First-principles data

We ran HSE06 on the oxygen-vacancy–nitrogen complex near the interface of m-HfO2(001) grown on a-SiO2 (1.5 Å into the monoclinic HfO2 from interface 1) (remark: one site in one model) and found that its net spin moment (charge state +1) is 0.00 μB, its length of the N atom's shortest bond, to O (charge state +1) is 1.500 Å and its intrinsic atomic orbital (IAO) charge of the N atom (charge state +1) is -0.55 e.